| formula | symmetry | system | method | result |
|---|---|---|---|---|
| Ta3Ru4Cu | Pmmm | - | r2SCAN | longest Ta bond length in the first coordination shell 3.232 Å |
| TaVO5 | Pmc2_1, No. 26 | biaxially strained by +1.5% in the (001) plane | PBEsol | longest Ta bond length in the first coordination shell 2.031 Å; ε⊥ (normal to the (001) plane) -0.452 % |
| TaAs2 | C2/m | +1% biaxial strain in the (001) plane | r2SCAN | longest Ta bond length in the first coordination shell 3.456 Å; ε⊥ (normal to the (001) plane) -0.549 % |
| ZrTa4Mo | Amm2, No. 38 | biaxially strained by +1.5% in the (010) plane | r2SCAN | longest Ta bond length in the first coordination shell 3.561 Å; ε⊥ (normal to the (010) plane) -1.796 % |
| TaNbRu2Cu4 | Pmm2, No. 25 | +1% [001] uniaxial strain | r2SCAN | longest Ta bond length in the first coordination shell 2.741 Å; mean transverse normal strain -0.369 % |
| Ta3Mo5 | Imm2, No. 44 | biaxially strained by +1% in the (100) plane | r2SCAN | longest Ta bond length in the first coordination shell 3.275 Å; ε⊥ (normal to the (100) plane) -0.652 % |
| TaW2S6 | Cm, No. 8 | +0.8% [010] uniaxial strain | r2SCAN+D3(BJ) | longest Ta bond length in the first coordination shell 2.465 Å; mean transverse normal strain -0.135 % |
| TaNbPd6 | P21/m | at 2 GPa | r2SCAN | longest Ta bond length in the first coordination shell 2.820 Å; volumetric change -0.875 % |